DFT results

monoclinic HfO2, C hopping between interstitial positions, path: the lowest for long-range travel along one line, charge +4 by DFT (r2SCAN) (remark: a rival form or path lies close; not checked against measurements) -> migration volume (positive if pressure raises the barrier) -10.9 Å³, slope of the migration barrier with tensile biaxial strain in the (001) plane -82 meV/%, slope of the migration barrier with tensile strain under uniaxial stress along [100] 204 meV/%
body-centered cubic Mo, Mo-vacancy-assisted migration of Mo-site Ga, path: the lowest for long-range travel by DFT-PBEsol (remark: this method missed its lab check) -> migration volume (positive if pressure raises the barrier) -0.3 Å³, slope of the migration barrier with tensile biaxial strain in the (110) plane (minimum over orientations) -46 meV/%, slope of the migration barrier with tensile biaxial strain in the (110) plane (maximum over orientations) 54 meV/%, slope of the migration barrier with tensile strain under uniaxial stress along [100] (minimum over orientations) -18 meV/%, slope of the migration barrier with tensile strain under uniaxial stress along [100] (maximum over orientations) 14 meV/%
wurtzite ZnO (P63mc), Mn migration by the interstitial mechanism, path: the lowest for long-range travel, charge +2 by DFT (r2SCAN) (remark: a rival form or path lies close; not checked against measurements) -> migration volume (positive if pressure raises the barrier) 1.5 Å³
wurtzite GaN, Zr hopping between interstitial positions, path: the lowest for long-range travel within one plane, charge +2 by hybrid DFT (HSE06) (remark: a rival form or path lies close; not checked against measurements) -> migration volume (positive if pressure raises the barrier) -0.4 Å³, slope of the migration barrier with tensile biaxial strain in the (001) plane 89 meV/%, slope of the migration barrier with tensile strain under uniaxial stress along [100] (minimum over orientations) 13 meV/%, slope of the migration barrier with tensile strain under uniaxial stress along [100] (maximum over orientations) 64 meV/%